Computed values

Formula, Case, Functional, Shortest bond from adsorbate O to surface Ru [Å], Longest O-C bond length within the adsorbate [Å], C-H bond length within the adsorbate [Å], O-H bond length within the adsorbate [Å]
HCOOH on EtCp-precovered Ru(0001) (1.9 EtCp/nm²), 1.59 nm² cell, rev-vdW-DF2, 2.19, 1.31, 1.10, 1.05